Simulation summary

| Crystal | Space group | System | Method | Formation energy [eV/atom] | expt. |
|---|---|---|---|---|---|
| CrFeNi₂ | No. 12 | - | r2SCAN | -0.01 | - |
| V₁₁Mn₈Al₅ | No. 12 | - | PBEsol | -0.17 | - |
| Hf₂NbFe | No. 166 | - | r2SCAN | -0.03 | - |
| HfTiON₂ | No. 73 | - | r2SCANh | -2.28 | - |
| ScMnB₄ | No. 55 | - | r2SCAN | -0.71 | - |
| InHf₃N₅ | No. 2 | - | r2SCAN | -1.43 | - |
| CuMn3F8 | C2/m | - | r2SCAN+U | -2.60 | - |
| TiVSb | No. 164 | - | r2SCAN | -0.33 | - |
| Y₂Ti₂Si₃ | No. 15 | - | r2SCAN | -0.82 | - |
| CuFeScO₄ | No. 10 | - | r2SCAN+U | -2.19 | - |
| Mn₂VTe₅ | No. 5 | - | r2SCAN+rVV10 | -0.38 | - |
| MoCo3Ni3 | P4mm | - | r2SCAN | 0.00 | - |
| ZnAl₂Se₄ | No. 112 | - | r2SCAN | -0.86 | - |
| AlV₃S₆ | No. 2 | - | r2SCAN | -1.17 | - |
| LiMgP | No. 186 | - | r2SCAN | -0.80 | - |
| Mn₂AlGe | No. 123 | - | r2SCAN | -0.16 | - |
| Mg₂Sc₂Se₅ | No. 164 | - | r2SCAN+rVV10 | -1.53 | - |
| Lu₂SiBr₂ | No. 164 | - | r2SCAN+D4 | -1.50 | - |
| W4CrFePtCu | I4/mmm | - | r2SCAN | 0.10 | - |
| CoBe2 | P6/mmm | no spin | r2SCAN | -0.17 | - |
| W₂NiCu | No. 147 | - | r2SCAN | 0.05 | - |
| Al₂NbVTe₆ | No. 2 | - | r2SCAN+rVV10 | -0.50 | - |
| Cu₃Zn₂Ga₃S₈ | No. 81 | - | r2SCAN | -0.78 | - |
| CaLa₂Fe₃C₆ | No. 38 | - | r2SCAN | -0.15 | - |
| ZnP₄ | No. 14 | - | LAK | -0.17 | - |
| Zn2MoSiN4 | Pca21 | - | r2SCAN | -0.56 | - |
| ScVAsSe₂ | No. 12 | - | r2SCAN+rVV10 | -1.26 | - |
| Ti7Si3 | P-1 | - | r2SCAN | -0.62 | - |
| TiTaC | No. 31 | - | r2SCAN | -0.69 | - |
| YRhH6 | R-3m | - | r2SCAN | -0.46 | - |
| cubic Laves phase NbCo₂ | - | - | r2SCAN+rVV10 | -0.07 | formation enthalpy = -13.7 kcal/mol, or -0.198 eV/atom (298 K) |
| Bi2FePdO6 | Pc | - | r2SCAN+U+rVV10 | -1.19 | - |